Task: estimate the DFT (r2SCAN) result for Ca3Cu2Zn2As4 (space group P-3m1).
Answer: Ca c-axis RMS displacement at 298 K 0.093 Å, 298 K rms displacement ⟨u_⊥c²⟩^(1/2) of calcium atoms 0.096 Å, Cu c-axis RMS displacement at 298 K 0.113 Å, 298 K rms displacement ⟨u_⊥c²⟩^(1/2) of copper atoms 0.088 Å, Zn c-axis RMS displacement at 298 K 0.111 Å and 298 K rms displacement ⟨u_⊥c²⟩^(1/2) of zinc atoms 0.102 Å

Task: estimate the DFT (r2SCAN) result for TlCuPO₄ (space group C2/c).
Answer: pressure coefficient of the highest-frequency mode 5.9 cm-1/GPa, −∂ln ν/∂ln V for the topmost phonon mode 0.12, minimum mode Grüneisen parameter for frequencies at or above 50 cm-1 -0.26 and B 24 GPa

Task: estimate the DFT (r2SCAN) result for Ba₂CaWO₆ (space group I4/m).
Answer: pressure coefficient of the highest-frequency mode 6.3 cm-1/GPa, −∂ln ν/∂ln V for the topmost phonon mode 0.94, minimum mode Grüneisen parameter for frequencies at or above 50 cm-1 0.35 and B 124 GPa

Q: What does HSE06 + SOC give for conduction electrons in CaRu₂As₂ (space group I4/mmm)?
A: The Seebeck coefficient S at T = 600 K and doping concentration 1e+18 cm⁻³ is -2 μV K⁻¹, the Seebeck coefficient S at T = 600 K and doping concentration 1e+19 cm⁻³ is -2 μV K⁻¹, the Seebeck coefficient S at T = 600 K and doping concentration 1e+20 cm⁻³ is -2 μV K⁻¹ and the Seebeck coefficient S at T = 600 K and doping concentration 1e+21 cm⁻³ is -1 μV K⁻¹.

Q: What does r2SCAN + SOC give for conduction electrons in Sr₃SnSe₄ (space group Pmm2) (remark: The undoped crystal's own electrons and holes change the coefficient by 10 μV/K or more up to 10¹⁸ per cm³ at 900 K, and the second set's often at heavier doping and lower temperature too. Those values hang on the gap, and on giving electrons and holes the same relaxation time. r2SCAN usually makes a gap too narrow. HSE06 gives these bands a gap of 0.98 eV)?
A: The Seebeck coefficient S at T = 600 K and doping concentration 1e+18 cm⁻³ is -456 μV K⁻¹, the Seebeck coefficient S at T = 600 K and doping concentration 1e+19 cm⁻³ is -259 μV K⁻¹ and the Seebeck coefficient S at T = 600 K and doping concentration 1e+20 cm⁻³ is -86 μV K⁻¹.

Task: estimate the r2SCAN+rVV10 and r2SCAN result for Zn₂P₂Se₆ (space group R3̄).
Answer: average LO phonon energy 19 meV

Q: What does DFT (r2SCAN) give for SrCu₂(BO₃)₂ (space group I4̄2m)?
A: The dNN(B–O) is 1.36 Å, the dNN(Cu–O) is 1.92 Å and the dNN(Sr–O) is 2.61 Å.

Task: estimate the DFT (r2SCAN) result for K4CdV5O15Cl (space group P4) (remark: signs depend on the cell's orientation).
Answer: e14 coefficient 0.15 C m⁻², e15 coefficient 0.29 C m⁻², e31 coefficient 0.18 C m⁻² and e33 coefficient 0.54 C m⁻²

Task: estimate the DFT (r2SCAN) result for Cs₂RbF₃ (space group I4/mmm).
Answer: largest phonon frequency in the Brillouin zone 261 cm^-1, maximum ωLO(Γ) 261 cm^-1, average phonon wavenumber 111 cm^-1, Debye temperature ΘD based on the mean phonon frequency ⟨ω⟩ 214 K, maximum phonon gap width Δω_max 0 cm^-1 and zero-point vibrational energy (ZPVE) 20.7 meV per atom

Q: What does HSE06 + SOC give for conduction electrons in BaAu₂S₂ (space group I4₁/amd)?
A: The maximum PF/τ at 600 K with a Seebeck coefficient of at least 100 μV/K in magnitude is 22 ×10¹⁰ W/(m K² s).

Task: estimate the r2SCAN + SOC result for hole transport in AuSn₂As₃ (space group Cc) (remark: The undoped crystal's own electrons and holes change the coefficient by 10 μV/K or more up to 10²⁰ per cm³ at 300 K, up to 10²⁰ at 600 K and up to 10²¹ at 900 K, and the second set's often at heavier doping and lower temperature too. Those values, of which some even have their sign reversed, hang on the overlap, and on giving electrons and holes the same relaxation time. r2SCAN can close a real gap. HSE06 gives these bands no gap).
Answer: Seebeck coefficient S at T = 600 K and doping concentration 1e+18 cm⁻³ -24 μV K⁻¹, Seebeck coefficient S at T = 600 K and doping concentration 1e+19 cm⁻³ -22 μV K⁻¹, Seebeck coefficient S at T = 600 K and doping concentration 1e+20 cm⁻³ -9 μV K⁻¹ and Seebeck coefficient S at T = 600 K and doping concentration 1e+21 cm⁻³ 50 μV K⁻¹

Task: estimate the r2SCAN+rVV10 result for spinel Dy₂CdS₄.
Answer: vibrational free energy F_vib at T = 50 K 33 meV per atom, vibrational free energy F_vib at T = 100 K 28 meV per atom, vibrational free energy F_vib at T = 200 K 9 meV per atom, vibrational free energy F_vib at T = 298 K -21 meV per atom, vibrational free energy F_vib at T = 600 K -155 meV per atom and vibrational free energy F_vib at T = 1000 K -392 meV per atom

Q: What does r2SCAN + SOC give for Sr₂VN₃ (space group C2/c)?
A: The Seebeck coefficient α at 900 K without doping is -359 μV K⁻¹.

Q: What does r2SCAN + SOC give for hole transport in MgSnF₄ (space group P1̄)?
A: The (S²σ/τ)_max at room temperature is 9.6 ×10¹⁰ W/(m K² s), the (S²σ/τ)_max at T = 600 K is 20 ×10¹⁰ W/(m K² s) and the (S²σ/τ)_max at T = 900 K is 27 ×10¹⁰ W/(m K² s).

Q: What does DFT (r2SCAN) give for LiH₂PO₄ (space group Pna2₁)?
A: The static εr is 4.7.

Task: estimate the DFT (r2SCAN) result for Ca₂InRhO₆ (space group P2₁/c).
Answer: rms displacement of Ca along the a axis at 298 K 0.085 Å, RMS atomic displacement (Ca, b axis, 298 K) 0.079 Å, Ca c-axis RMS displacement at 298 K 0.088 Å, rms displacement of In along the a axis at 298 K 0.065 Å, RMS atomic displacement (In, b axis, 298 K) 0.065 Å and In c-axis RMS displacement at 298 K 0.066 Å